Computed values

PET-OMat-S (machine-learned potential) gives zinc-blende magnesium selenide (F-43m) an atomic volume of 27.0 Å³/atom. GGA-PBEsol gives GaFe8 (I4/mmm) an atomic volume of 11.1 Å³/atom. HISS predicts that GaMg2CuS4 (I-4) has an atomic volume of 20.6 Å³/atom. SG4 predicts that AgY2Cd (P4/mmm) has an atomic volume of 24.1 Å³/atom.